compound & space group & system & functional & remark & ⁵³Cr isotropic HFCC a$_{iso}$ [MHz] & ⁵³Cr dipolar hyperfine coupling A$_{dip}$ (A∥ = A$_{iso}$ + 2A_dip) [MHz] \\
\hline
4H-SiC & - & Cr$_{\mathrm{Si}}$, 4H polytype, charge -1, spin 3/2, on the quasi-cubic site of Si, about Cs symmetry, nucleus: Cr with 4 C at 2.00 to 2.03 Å, part of the defect and with the most spin & r2SCAN on HSE06 geometries & transition-metal guests' couplings missed their lab check; the orbital term is left out, and may be large; in a test radical the isotropic part was over 25% off the all-electron value & 9.22 & -4.16 \\
diamond cubic Si & Fd-3m & Al on Si's site next to interstitial Cr, charge +1, spin 2, about Cs symmetry, nucleus: Cr with 1 Al at 2.48 Å and 9 Si at 2.53 to 2.83 Å, part of the defect and with the most spin & HSE06 & transition-metal guests' couplings missed their lab check; the orbital term is left out, and may be large & 17.6 & -3.21 \\